Simulation summary

Q: What does HSE06//r2SCAN+rVV10 give for Si(100)-(2×1), with one H on each dimer atom, after replacing 3.4 H per nm² by Cl (1.18 nm² cell) (remark: r2SCAN+rVV10 missed its lab check on level shifts)?
A: The ΔE_vac vs. the unmodified surface (referenced to the potential deep in the slab) is 0.74 eV.

Q: What does RPBE//r2SCAN+rVV10 give for a rearranged variant of OH/a-InGaZnO4 after 5.2 F-for-OH substitutions per nm² (lateral cell area of 1.16 nm²) (remark: one patch of a glass that a learned potential made)?
A: The ΔE_vac vs. the unmodified surface (referenced to the potential deep in the slab) is 1.36 eV.

Task: estimate the r2SCAN+rVV10 result for OH-terminated a-SiO2 with 1.4 HCl/nm² adsorbed (rearranged structure) (lateral cell area of 1.45 nm²) (remark: a rebuilt layer, which a real surface needn't reach; one patch of a glass that a learned potential made).
Answer: ΔE_vac vs. the unmodified surface (referenced to the potential deep in the slab) 0.67 eV

Task: estimate the RPBE//r2SCAN+rVV10 result for 4H-SiC(0001), with one H on each top Si atom, after adsorbing 4.1 H per nm² (0.98 nm² cell) (remark: a rebuilt layer, which a real surface needn't reach; on the hexagonally stacked one of this polytype's two terraces; r2SCAN+rVV10 missed its lab check on level shifts).
Answer: ΔE_vac vs. the unmodified surface (referenced to the potential deep in the slab) -0.47 eV

Q: What does HSE06//r2SCAN+rVV10 give for a-Si3N4 with mixed NH2/NH termination (restructured, 0.9 NH2 groups/nm² exchanged for Cl) (lateral cell area of 1.16 nm²) (remark: one patch of a glass that a learned potential made)?
A: The ΔE_vac vs. the unmodified surface (referenced to the potential deep in the slab) is 0.18 eV.

Q: What does RPBE//r2SCAN+rVV10 give for the AlN(10-10) surface carrying 8.6 adsorbed fluorine atoms per nm², with no adsorbates beforehand (lateral cell area of 0.93 nm²) (remark: a rebuilt layer, which a real surface needn't reach)?
A: The ΔE_vac vs. the unmodified surface (referenced to the potential deep in the slab) is 1.72 eV.

Task: estimate the HSE06//r2SCAN+rVV10 result for α-MoO3(010) following HF adsorption on the bare surface to θ = 0.8 nm⁻² (lateral cell area of 1.29 nm²) (remark: the slab may be too thin).
Answer: ΔE_vac vs. the unmodified surface (referenced to the potential deep in the slab) -0.02 eV

Q: What does rev-vdW-DF2//r2SCAN+rVV10 give for m-ZrO2(-111), initially bare, θ(HF) = 3.0 nm⁻² (lateral cell area of 1.33 nm²) (remark: a rebuilt layer, which a real surface needn't reach)?
A: The ΔE_vac vs. the unmodified surface (referenced to the potential deep in the slab) is -0.34 eV.

Task: estimate the RPBE//r2SCAN+rVV10 result for HBr-treated ZnO(10-10) (wurtzite, bare before treatment, 0.7 molecules adsorbed per nm²) (lateral cell area of 1.34 nm²).
Answer: ΔE_vac vs. the unmodified surface (referenced to the potential deep in the slab) 0.12 eV

Q: What does r2SCAN+rVV10 give for the initially bare (100) surface of NiO after replacing 5.8 O per nm² with 2 Cl each (lateral cell area of 1.38 nm²) (remark: a rebuilt layer, which a real surface needn't reach)?
A: The ΔE_vac vs. the unmodified surface (referenced to the potential deep in the slab) is 1.22 eV.

Q: What does rev-vdW-DF2//r2SCAN+rVV10 give for hydroxylated rutile SnO2(110), with 4.7 terminal OH and 4.7 bridging OH per nm², after replacing 2.3 OH per nm² by Cl (lateral cell area of 1.29 nm²) (remark: sensitive to the slab's thickness)?
A: The ΔE_vac vs. the unmodified surface (referenced to the potential deep in the slab) is 0.49 eV.

Q: What does HSE06//r2SCAN+rVV10 give for the Si0.5Ge0.5(100)-(2×1):H surface (one H on each dimer atom) with 13.1 O per nm² then adsorbed (lateral cell area of 1.23 nm²) (remark: a rebuilt layer, which a real surface needn't reach; one random arrangement of the alloy; r2SCAN+rVV10 missed its lab check on level shifts)?
A: The ΔE_vac vs. the unmodified surface (referenced to the potential deep in the slab) is 0.32 eV.